Simulation summary

a-InGaZnO$_4$ (low density, 4.75 g/cc), O atom (bonded to 1 In, 1 Ga and 1 Zn at 1.86 to 2.02 Å), defect-free, quenched sample 7 / LAK on r²SCAN geometries (remark: such values missed their lab check; a learned potential made the glass) / C_Q(¹⁷O): 4.46 MHz